First-principles data

formula & symmetry & case & theory & result \\
\hline
orthorhombic SiS2 & Ibam & Ru substituting for Si, 1 in 16 & rVV10 & net μ$_{spin}$ per cell 2 Bohr magnetons; largest atomic spin magnetic moment 1.032 Bohr magnetons \\
TeSe$_2$ & C2, No. 5 & Li$_\text{i}$ (q = 0), 24-atom cell & optB88-vdW & calculated energy gap between occupied and unoccupied states 0.000 eV \\
MnPtCu$_2$(100) slab & I4/mmm, No. 139 & 5.5 Å film & DFT-r2SCAN & E$_{surf}$ 1.86 J/m^2 \\
VInF$_3$ & C2/m, No. 12 & - & DFT-r2SCAN & calculated bandgap energy 0.00 eV \\